First-principles data

1. gaseous Pb(OH)4, name: tetrahydroxolead: ωB97X-D3(BJ) r(Pb-O) (center to ligand) 2.038 angstrom, minimum O-Pb-O angle 106 degrees, maximum bond angle θ(O-Pb-O) 117 degrees
2. Cu [Fm-3m], B-F pair (interstitial B and F on Cu's site), 108-site supercell, 3.49 Å apart, sharing no host neighbours, B beside 6 Cu: r2SCAN displacement of F from the ideal lattice site 0.45 angstrom
3. CH2CH* dissociation into CH2* and CH* on the Al/Ir-terminated IrAl(110) surface: RPBE//rev-vdW-DF2 (remark: not checked against measurements) reaction energy relative to isolated adsorbed species, without coadsorbate interactions 0.75 eV
4. a-TiO2 slab with 4.1 surface OH per nm², reaction O-H* + Ru(tmm)(CO)3 → O-Ru(CO)3(tmm·H)* (Ru(tmm)(CO)3 = tricarbonyl(trimethylenemethane)ruthenium) at a full inhibitor layer of trimethoxy(propyl)silane (bound by Si(nPr)(OMe)3 + H* → SiC5H13O2* + CH4O; 2.0 per nm²), 1.46 nm² slab cell, gas phase at 10 Pa: transition-state theory on optB88-vdW//r2SCAN+rVV10 (remark: not checked against measurements; one patch of a glass that a learned potential made; the product can fall back, so it assumes a further step that takes 1 s; with estimated vibrations) common logarithm of the net per-site reaction rate in s⁻¹ at 150 °C, competition from other reactions ignored -14.7, common logarithm of the net per-site reaction rate in s⁻¹ at 250 °C, competition from other reactions ignored -12.1, common logarithm of the net per-site reaction rate in s⁻¹ at 350 °C, competition from other reactions ignored -11.2
5. aqueous cleavage of the Si-O bond of Si(OH)-O at a bridgehead of the cage Si(OSiH2O)3SiH (a cluster model of SiO2) by H3PO4, 3 added explicit waters, c(etchant) = 1 mol/L, along the associative path: LC-ωPBE-D3(BJ)/SMD//B3LYP-D4 (remark: this method missed its lab check) ΔG_RC relative to isolated reactants (T = 25 °C) 17.7 kJ mol⁻¹, G_rel of the 1st TS (forming Si–O bond, 25 °C, zero at separated reactants) 61.4 kJ mol⁻¹, G(adduct intermediate) − G(separated reactants) at 25 °C 50.8 kJ mol⁻¹, Gibbs free energy ΔG at 25 °C of the second transition state, in which the Si–O bond breaks and H is transferred, referenced to infinitely separated reactants 66.5 kJ mol⁻¹, Gibbs energy ΔG of the post-reactive complex relative to the reactants at infinite separation (25 °C) 19.8 kJ mol⁻¹
6. layered hexagonal (held flat) GaN with Be on 4.17% of the cation sites and O on 4.17% of the anion sites, stress-free, one quasi-random Ga46Be2N46O2 cell: HSE06 on r2SCAN+rVV10 geometries (remark: not checked against measurements) energy above the wurtzite phase 465.6 meV per formula unit
7. Ru(0001), with a quarter layer of O in hcp hollows (2×2), Cl atom (bonded to Si, and to Ru of the surface) of intact adsorbed SiMe2Cl2, coverage 0.99 per nm²: RPBE ΔSCF on r2SCAN+rVV10 geometries (remark: its lab check passed, but had no case like this; at best metastable, as a reacted form is lower) Cl 2p3/2 binding energy (referenced to the Fermi level, calibrated to one measured line) 199.69 eV
8. bare RuAl(110), surface Al atom (bonded to 6 Ru and 2 Al, and to O of the adsorbate; level with the adsorbate-free surface's top heavy atom; one of 2 alike) beside reacted RuO4 (split into O2Ru (on Al and Ru) and 2 × O (on Al and Ru)), coverage 1.00 per nm²: r2SCAN ΔSCF on r2SCAN+rVV10 geometries (remark: its lab check passed, but had no case like this; other products may be lower) Al 2p3/2 core-level shift with respect to the substrate line 0.37 eV, initial-state component of the Al 2p3/2 binding energy shift with respect to the substrate line 0.32 eV, screening component of the substrate-referenced aluminum 2p3/2 binding-energy shift 0.05 eV
9. W substituting for Rh at the Σ3 (111)[1-10] symmetric tilt grain boundary in CsCl-type RhAl, most stable site, one solute atom per 0.61 nm²: r2SCAN nearest Al neighbour distance from the W solute 2.72 angstrom, nearest Rh neighbour distance from the W solute 3.12 angstrom, Hirshfeld-projected local moment on the W impurity atom 0.00 Bohr magnetons, site volume of the W solute from Voronoi tessellation 16.4 Å3
10. gaseous ZrH2F, name: fluorodihydridozirconium: B2GP-PLYP-D3(BJ)//ωB97X-D3(BJ) (remark: not checked against measurements; spin-contaminated) vertical EA 0.49 eV
11. amorphous In-Ga-O with In:Ga = 1:1, O atom (bonded to 2 In and 1 Ga at 1.84 to 2.14 Å) (the higher in coupling of 2 such), defect-free quenched configuration #2: HSE06 on r2SCAN geometries (remark: such values missed their lab check; a learned potential made the glass) ¹⁷O C_Q 4.87 MHz
12. GaN (gallium(III) nitride), Cr_Ga, charge 0, spin 3/2, about C1 symmetry, nucleus: Ga with 4 N at 1.92 to 1.95 Å, 3.23 Å from the atom with the most spin: PBEsol on HSE06 geometries nuclear quadrupole coupling constant (NQCC) of gallium-69 2.43 MHz, spin-up minus spin-down electron count in the atom's Voronoi cell 0.019 electrons
13. the gas-phase reaction Zr(nPr)Cl3 → ZrHCl3 + propene: ωB97M(2)//PBE0-D3(BJ) (remark: not checked against measurements; the saddle lies below the separated products) single-step enthalpy barrier at 298 K 108.9 kJ mol⁻¹
14. amorphous indium gallium zinc oxide with an atomic ratio of In:Ga:Zn = 3:2:1, In atom (bonded to 5 O; 3.87 Å from the defect) at an O vacancy (charge 0; the missing O was bonded to 2 In and 2 Ga; nearest metals In at 2.1 Å, In at 2.1 Å, Ga at 2.1 Å, Ga at 2.4 Å and In at 3.5 Å): HSE06 on r2SCAN geometries (remark: such values missed their lab check, which had only other elements; a learned potential made the glass) ¹¹⁵In nuclear quadrupole coupling constant (C_Q) 296 MHz
15. reaction Ni(tmeda)Cl2(g) + [Al(CH3)3]2(g) → Ni(s) + 2 Al(CH3)2Cl(g) + tmeda(g) + C2H2(g) + 2 H2(g), tmeda: tetramethylethylenediamine: RPBE//rev-vdW-DF2 (remark: this method missed its lab check, putting depositions too far uphill) reaction energy without zero-point or thermal corrections 1.60 eV, Δ_rG at 200 °C, p_i = 1 bar for every gas -1.93 eV, Δ_rG at 300 °C, p_i = 1 bar for every gas -2.55 eV, Δ_rG at 400 °C, p_i = 1 bar for every gas -3.17 eV
16. Mn-substituted Pbca ZrO2 (antipolar orthorhombic), Mn/(all cations) = 9.38%, compensating O vacancy site fraction = 4.69%, fully relaxed, single Zr29Mn3O61 SQS: r2SCAN+rVV10 (remark: not checked against measurements) calculated bandgap (counting any defect levels) 1.90 eV